DFT results

a-In–Ga–Zn–O with cation ratio In:Ga:Zn = 3:2:1, O atom (bonded to 1 In and 2 Ga; 3.03 Å from the defect) at an O vacancy holding one H (charge -1; as H on metal; the missing O was bonded to 2 In, 1 Ga and 1 Zn; nearest metals Zn at 1.8 Å, Ga at 2.0 Å, In at 2.2 Å, In at 2.6 Å and In at 3.3 Å)
functional: LAK on r2SCAN geometries
remark: such values missed their lab check; a learned potential made the glass; it may ionize in a larger cell; metals trap two of the electrons, and in HSE06 such forms are almost never as stable as charge +1; includes a lasting rearrangement of the glass
quadrupole coupling C_Q of ¹⁷O: 5.20 MHz

a-In–Ga–Zn–O with cation ratio In:Ga:Zn = 5:1:6, O atom (bonded to 3 In and 1 Zn; 2.65 Å from the defect) at an O vacancy holding one H (charge -1; as H on metal; the missing O was bonded to 3 In and 1 Ga; nearest metals In at 2.2 Å, In at 2.6 Å, Ga at 2.7 Å, In at 2.8 Å and In at 3.3 Å)
functional: HSE06 on r2SCAN geometries
remark: such values missed their lab check; a learned potential made the glass; it may ionize in a larger cell; metals trap two of the electrons, and in HSE06 such forms are almost never as stable as charge +1
quadrupole coupling C_Q of ¹⁷O: 1.20 MHz

a-InGaO (In:Ga = 2:1), O atom (bonded to 3 In and 1 Ga; 3.72 Å from the defect) at an O vacancy (charge +2; the missing O was bonded to 3 In; nearest metals In at 2.3 Å, In at 2.6 Å, Ga at 2.9 Å, In at 3.3 Å and Ga at 3.4 Å)
functional: HSE06 on r2SCAN geometries
remark: such values missed their lab check; a learned potential made the glass; the sign means little, as η is near 1
quadrupole coupling C_Q of ¹⁷O: 3.28 MHz

a-GaZnO (Ga:Zn = 2:1), O atom (bonded to 3 Ga; 3.48 Å from the defect) at an O vacancy holding two H (charge +2; as one H on metal and a hydroxyl; the missing O was bonded to 2 Ga and 1 Zn; nearest metals Zn at 1.7 Å, Ga at 1.8 Å, Ga at 3.1 Å, Ga at 3.3 Å and Ga at 3.3 Å)
functional: HSE06 on r2SCAN geometries
remark: such values missed their lab check; a learned potential made the glass; includes a lasting rearrangement of the glass
quadrupole coupling C_Q of ¹⁷O: 6.59 MHz

a-In–Ga–Zn–O with cation ratio In:Ga:Zn = 2:3:1, O atom (bonded to 1 In and 3 Ga at 1.89 to 2.47 Å), defect-free, melt-quenched sample 3
functional: r2SCAN with semicore states
remark: such values missed their lab check; a learned potential made the glass
quadrupole coupling C_Q of ¹⁷O: -2.39 MHz

a-GaZnO (Ga:Zn = 1:5), O atom (bonded to 1 Ga and 3 Zn; 3.52 Å from the defect) at an O vacancy (charge +2; the missing O was bonded to 4 Zn; nearest metals Zn at 1.6 Å, Zn at 1.9 Å, Zn at 2.2 Å, Zn at 2.5 Å and Zn at 3.1 Å)
functional: r²SCAN
remark: such values missed their lab check; a learned potential made the glass; includes a lasting rearrangement of the glass
quadrupole coupling C_Q of ¹⁷O: -2.40 MHz
field-gradient asymmetry η: 0.08

a-In–Ga–Zn–O with cation ratio In:Ga:Zn = 2:1:3, O atom (bonded to 2 In and 2 Zn at 1.94 to 2.47 Å), defect-free, melt-quenched sample 6
functional: LAK on r2SCAN geometries
remark: such values missed their lab check; a learned potential made the glass
quadrupole coupling C_Q of ¹⁷O: -2.73 MHz

amorphous In-Ga-Zn oxide (In:Ga:Zn = 1:3:2), O atom (bonded to 1 In, 1 Ga and 2 Zn at 1.86 to 2.20 Å), defect-free, quenched sample 6
functional: LAK on r2SCAN geometries
remark: such values missed their lab check; a learned potential made the glass
quadrupole coupling C_Q of ¹⁷O: 4.08 MHz

a-GaZnO (Ga:Zn = 1:1), O atom (bonded to 1 Ga and 3 Zn; 3.34 Å from the defect) (the lower in coupling of 2 such) at interstitial H (charge -1; as a hydroxyl; nearest metals Zn at 2.4 Å, Ga at 2.4 Å, Zn at 2.4 Å, Zn at 2.6 Å and Ga at 3.2 Å)
functional: r²SCAN
remark: such values missed their lab check; a learned potential made the glass; metals trap two of the electrons; includes a lasting rearrangement of the glass
quadrupole coupling C_Q of ¹⁷O: -3.01 MHz
field-gradient asymmetry η: 0.74

a-InZnO (In:Zn = 1:5), O atom (bonded to 4 Zn; 3.03 Å from the defect) at interstitial H (charge -1; as a hydroxyl; nearest metals Zn at 2.4 Å, Zn at 2.6 Å, Zn at 2.7 Å, Zn at 2.9 Å and Zn at 3.0 Å)
functional: HSE06 on r2SCAN geometries
remark: such values missed their lab check; a learned potential made the glass; it may ionize in a larger cell; metals trap two of the electrons, and in HSE06 such forms are almost never as stable as charge +1
quadrupole coupling C_Q of ¹⁷O: -2.22 MHz

a-InGaO (In:Ga = 1:5), O atom (bonded to 1 In and 2 Ga at 1.85 to 2.05 Å), defect-free, melt-quenched sample 8
functional: LAK on r2SCAN geometries
remark: such values missed their lab check; a learned potential made the glass
quadrupole coupling C_Q of ¹⁷O: 4.67 MHz

amorphous In-Ga-Zn oxide (In:Ga:Zn = 1:1:2), O atom (bonded to 2 Ga and 1 Zn; 3.10 Å from the defect) at an O vacancy (charge +2; the missing O was bonded to 4 Zn; nearest metals Zn at 2.2 Å, Zn at 2.5 Å, Zn at 2.6 Å, Ga at 3.3 Å and Ga at 3.6 Å)
functional: LAK on r2SCAN geometries
remark: such values missed their lab check; a learned potential made the glass
quadrupole coupling C_Q of ¹⁷O: 4.99 MHz

amorphous In-Zn oxide (In:Zn = 1:1), O atom (bonded to 3 In and 1 Zn; 2.79 Å from the defect) at an O vacancy holding one H (charge +1; as H on metal; the missing O was bonded to 3 In; nearest metals In at 1.9 Å, In at 2.3 Å, In at 2.6 Å, Zn at 3.3 Å and Zn at 3.3 Å)
functional: HSE06 on r2SCAN geometries
remark: such values missed their lab check; a learned potential made the glass; includes a lasting rearrangement of the glass
quadrupole coupling C_Q of ¹⁷O: -2.11 MHz

a-InZnO (In:Zn = 1:3), O atom (bonded to 1 In and 3 Zn; 3.14 Å from the defect) at an O vacancy holding one H (charge -1; as H on metal; the missing O was bonded to 1 In and 3 Zn; nearest metals In at 1.7 Å, Zn at 1.9 Å, Zn at 2.0 Å, Zn at 2.2 Å and Zn at 3.1 Å)
functional: LAK on r2SCAN geometries
remark: such values missed their lab check; a learned potential made the glass; it may ionize in a larger cell; metals trap two of the electrons, and in HSE06 such forms are almost never as stable as charge +1
quadrupole coupling C_Q of ¹⁷O: -2.29 MHz

a-GaZnO (Ga:Zn = 1:2), O atom (bonded to 1 Ga and 3 Zn; 2.89 Å from the defect) at an O vacancy holding two H (charge +2; as one H on metal and a hydroxyl; the missing O was bonded to 4 Zn; nearest metals Zn at 1.8 Å, Zn at 1.9 Å, Zn at 2.1 Å, Zn at 2.4 Å and Zn at 3.4 Å)
functional: HSE06 on r2SCAN geometries
remark: such values missed their lab check; a learned potential made the glass
quadrupole coupling C_Q of ¹⁷O: 3.83 MHz

amorphous In-Ga oxide (In:Ga = 3:1), O atom (bonded to 3 In and 1 Ga; 2.57 Å from the defect) at an O vacancy (charge +2; the missing O was bonded to 2 In and 2 Ga; nearest metals Ga at 2.0 Å, Ga at 2.1 Å, In at 2.6 Å, In at 2.7 Å and In at 3.6 Å)
functional: r²SCAN
remark: such values missed their lab check; a learned potential made the glass
quadrupole coupling C_Q of ¹⁷O: -2.49 MHz
field-gradient asymmetry η: 0.62

amorphous In-Zn oxide (In:Zn = 5:1), O atom (bonded to 3 In and 1 Zn; 3.52 Å from the defect) at interstitial H (charge -1; as H on metal; nearest metals Zn at 1.7 Å, In at 1.9 Å, In at 2.3 Å, In at 3.1 Å and In at 3.4 Å)
functional: LAK on r2SCAN geometries
remark: such values missed their lab check; a learned potential made the glass; usually not the lowest form at this charge
quadrupole coupling C_Q of ¹⁷O: 3.12 MHz

a-InGaO (In:Ga = 1:2), O atom (bonded to 1 In and 2 Ga; 3.86 Å from the defect) at interstitial H (charge -1; as a hydroxyl; nearest metals Ga at 2.5 Å, Ga at 2.6 Å, In at 2.9 Å, In at 3.1 Å and Ga at 3.3 Å)
functional: LAK on r2SCAN geometries
remark: such values missed their lab check; a learned potential made the glass; it may ionize in a larger cell; metals trap two of the electrons, and in HSE06 such forms are almost never as stable as charge +1
quadrupole coupling C_Q of ¹⁷O: 4.95 MHz

amorphous Ga2O3, O atom (bonded to 3 Ga at 1.89 to 1.95 Å), defect-free, melt-quenched sample 8
functional: LAK on r2SCAN geometries
remark: such values missed their lab check; a learned potential made the glass
quadrupole coupling C_Q of ¹⁷O: 5.53 MHz

amorphous In-Zn oxide (In:Zn = 2:1), O atom (bonded to 3 In and 1 Zn at 2.06 to 2.37 Å), defect-free, quenched sample 6
functional: LAK on r2SCAN geometries
remark: such values missed their lab check; a learned potential made the glass
quadrupole coupling C_Q of ¹⁷O: 2.22 MHz

amorphous In-Ga-Zn oxide (In:Ga:Zn = 2:1:2), O atom (bonded to 3 In and 1 Ga; 3.36 Å from the defect) at an O vacancy holding one H (charge -1; as H on metal; the missing O was bonded to 2 In and 1 Ga; nearest metals Ga at 1.6 Å, In at 1.6 Å, In at 2.8 Å, Ga at 3.2 Å and Zn at 3.5 Å)
functional: LAK on r2SCAN geometries
remark: such values missed their lab check; a learned potential made the glass; it may ionize in a larger cell; metals trap two of the electrons, and in HSE06 such forms are almost never as stable as charge +1
quadrupole coupling C_Q of ¹⁷O: 2.95 MHz

a-In–Ga–Zn–O with cation ratio In:Ga:Zn = 1:4:1, O atom (bonded to 1 In and 2 Ga at 1.81 to 2.04 Å), defect-free, melt-quenched sample 5
functional: r2SCAN with semicore states
remark: such values missed their lab check; a learned potential made the glass
quadrupole coupling C_Q of ¹⁷O: 4.33 MHz

a-In–Ga–Zn–O with cation ratio In:Ga:Zn = 4:1:1, O atom (bonded to 4 In at 2.09 to 2.41 Å), defect-free, melt-quenched sample 6
functional: LAK on r2SCAN geometries
remark: such values missed their lab check; a learned potential made the glass
quadrupole coupling C_Q of ¹⁷O: -2.13 MHz

amorphous In-Ga-Zn oxide (In:Ga:Zn = 3:1:1), O atom (bonded to 2 In and 2 Zn; to 2 In and 1 Zn without the defect; 2.55 Å from the defect) at an O vacancy with one H 3.9 Å away (charge +1; as H on metal; the missing O was bonded to 1 In and 3 Zn; the metals nearest to the vacant site are Zn at 2.0 Å, Zn at 2.1 Å, Zn at 2.4 Å, In at 2.5 Å and In at 3.0 Å)
functional: HSE06 on r2SCAN geometries
remark: such values missed their lab check; a learned potential made the glass; the sign means little, as η is near 1
quadrupole coupling C_Q of ¹⁷O: 4.19 MHz